compound & symmetry & system & functional & result \\
\hline
L12 Ni₃Pt(111) surface & - & - & r²SCAN & work function 4.91 eV \\
δ′-NbN & P63/mmc & (10-10) surface & the study of adsorption in HSE06 (starting from r²SCAN's structures) & adsorption energy of H by HSE06 -1.04 eV; adsorption energy of S by HSE06 -2.95 eV; adsorption energy of H less that of S by HSE06 1.91 eV \\